Computed values

MgAs4 in P4_12_12 by r²SCAN+rVV10 => magnetic moment per atom 0.00 Bohr magnetons per atom
WMoO6 in P2_1 by r2SCAN meta-GGA => magnetic moment per atom 0.00 Bohr magnetons per atom
Li2YSiN3 in P-1 by r2SCAN meta-GGA => magnetic moment per atom 0.00 Bohr magnetons per atom
Ba6CdNi2W3O18 in P-3m1 by r2SCAN meta-GGA => magnetic moment per atom 0.00 Bohr magnetons per atom
HfSe3 in P21/m by rev-vdW-DF2 => magnetic moment per atom 0.00 Bohr magnetons per atom
GdY2Sc2ZrO8(O2)2 in Cm by r2SCAN meta-GGA (remark: the magnetic order is undecided) => magnetic moment per atom 0.44 Bohr magnetons per atom
Gd2O2(SO4) in C2/c by r2SCAN meta-GGA => magnetic moment per atom 0.00 Bohr magnetons per atom
Co3(BO3)2 in Pnnm by r²SCAN+U (remark: the magnetic order is undecided) => magnetic moment per atom 0.27 Bohr magnetons per atom